Calculated properties

With RPBE-D3//r2SCAN+rVV10, we obtain for CH3 on mono-Cl-terminated Si(100)-(2×1), both dimer atoms carrying one Cl each (molecularly adsorbed at 0.85 per nm²) (remark: not checked against measurements; a bond of the surface opens) an adsorption energy E_ads (negative = exothermic) of -0.72 eV.